Computed values

With PET-MAD-S 1.6 (machine-learned potential), we obtain for As1 Mo1 Si1 (No. 129) a Hill shear modulus of 104.4 GPa, a Hill-averaged Young's modulus of 257.5 GPa, a stiffness matrix element C11 of 248.8 GPa, a stiffness matrix element C12 of 156.8 GPa, a stiffness matrix element C13 of 81.68 GPa and a stiffness matrix element C33 of 309.5 GPa. With PET-OMat-S (machine-learned potential), we obtain for Al1 Ga1 Sb2 (No. 115) a Hill shear modulus of 29.55 GPa, a Hill-averaged Young's modulus of 73.59 GPa, a stiffness matrix element C11 of 92.33 GPa, a stiffness matrix element C12 of 17.96 GPa, a stiffness matrix element C13 of 34.25 GPa and a stiffness matrix element C33 of 75.39 GPa.